| Formula | Symmetry | Case | Theory | Remark | Result |
|---|---|---|---|---|---|
| NdLuO3 | Pnma | face: (1 2 1) | a search for surface states (r2SCAN) | 4f levels left out | calculated energy range of the band gap covered by surface states 1.02 eV; calculated intrusion of filled surface bands into the bulk gap 0.18 eV; calculated intrusion of empty surface bands into the bulk gap 0.84 eV |
| ordered Ba0.5Sr0.5TiO3 | P4/mmm | face: (1 1 0) | a search for surface states (r2SCAN) | the crystal distorts in a learned potential | calculated energy range of the band gap covered by surface states 0.00 eV; calculated intrusion of filled surface bands into the bulk gap 0.00 eV; calculated intrusion of empty surface bands into the bulk gap 0.00 eV |
| Cu2BeGeTe4 | I-4 | - | a search for surface states (r2SCAN) | a narrow gap among heavy atoms, without spin-orbit coupling | calculated energy range of the band gap covered by surface states 0.27 eV |
| MgSn(BO3)2 | R-3 | face: (0 0 1) | a search for surface states (r2SCAN) | - | calculated energy range of the band gap covered by surface states 0.87 eV; calculated intrusion of filled surface bands into the bulk gap 0.62 eV; calculated intrusion of empty surface bands into the bulk gap 0.24 eV |
| ordered BeGe0.5Si0.5N2 | Pmn2_1 | - | a search for surface states (r2SCAN) | - | calculated energy range of the band gap covered by surface states 0.14 eV; calculated intrusion of filled surface bands into the bulk gap 0.00 eV; calculated intrusion of empty surface bands into the bulk gap 0.14 eV |
| orthorhombic perovskite LaYO3 | - | face: (1 2 1) | a search for surface states (r2SCAN) | - | calculated energy range of the band gap covered by surface states 0.90 eV; calculated intrusion of filled surface bands into the bulk gap 0.39 eV; calculated intrusion of empty surface bands into the bulk gap 0.51 eV |
| SrCd2P2 | P-3m1 | face: (1 0 1), atoms: as cut | a search for surface states (r2SCAN+rVV10) | - | calculated energy range of the band gap covered by surface states 0.36 eV; calculated intrusion of filled surface bands into the bulk gap 0.00 eV; calculated intrusion of empty surface bands into the bulk gap 0.36 eV |
| wurtzite-derived Mg2SbN3 | Cmc2_1 | face: (1 1 0) | a search for surface states (r2SCAN) | - | calculated energy range of the band gap covered by surface states 0.41 eV; calculated intrusion of filled surface bands into the bulk gap 0.08 eV; calculated intrusion of empty surface bands into the bulk gap 0.34 eV |
| CdBeS2 | I-42d | - | a search for surface states (r2SCAN) | may differ on a face or cut of like energy | calculated energy range of the band gap covered by surface states 0.00 eV; calculated intrusion of filled surface bands into the bulk gap 0.00 eV; calculated intrusion of empty surface bands into the bulk gap 0.00 eV |
| Ga4SnO8 | C2/m | face: (2 0 -1), atoms: as cut | a search for surface states (r2SCAN) | - | calculated energy range of the band gap covered by surface states 1.85 eV; calculated intrusion of filled surface bands into the bulk gap 1.83 eV; calculated intrusion of empty surface bands into the bulk gap 0.02 eV |
| ordered CdSe0.2S0.8 | Cmc2_1 | - | a search for surface states (r2SCAN) | - | calculated energy range of the band gap covered by surface states 0.00 eV; calculated intrusion of filled surface bands into the bulk gap 0.00 eV; calculated intrusion of empty surface bands into the bulk gap 0.00 eV |
| ZnBeTe2 | I-42d | - | a search for surface states (r2SCAN) | may differ on a face or cut of like energy | calculated energy range of the band gap covered by surface states 0.14 eV; calculated intrusion of filled surface bands into the bulk gap 0.00 eV; calculated intrusion of empty surface bands into the bulk gap 0.14 eV |
| chalcopyrite CdGeP2 | - | face: (1 1 0) | a search for surface states (r2SCAN) | - | calculated energy range of the band gap covered by surface states 0.31 eV; calculated intrusion of filled surface bands into the bulk gap 0.00 eV; calculated intrusion of empty surface bands into the bulk gap 0.31 eV |
| LuAgSe2 | P2_12_12_1 | face: (0 0 1), atoms: as cut | a search for surface states (r2SCAN+rVV10) | - | calculated energy range of the band gap covered by surface states 0.08 eV; calculated intrusion of filled surface bands into the bulk gap 0.00 eV; calculated intrusion of empty surface bands into the bulk gap 0.08 eV |
| MgZrN2 | I4_1/amd | face: (1 0 0) | a search for surface states (r2SCAN) | - | calculated energy range of the band gap covered by surface states 0.08 eV; calculated intrusion of filled surface bands into the bulk gap 0.08 eV; calculated intrusion of empty surface bands into the bulk gap 0.00 eV |
| ZnBeSi2N4 | Pc | - | a search for surface states (r2SCAN) | may differ on a face or cut of like energy | calculated energy range of the band gap covered by surface states 2.33 eV; calculated intrusion of filled surface bands into the bulk gap 0.81 eV; calculated intrusion of empty surface bands into the bulk gap 1.52 eV |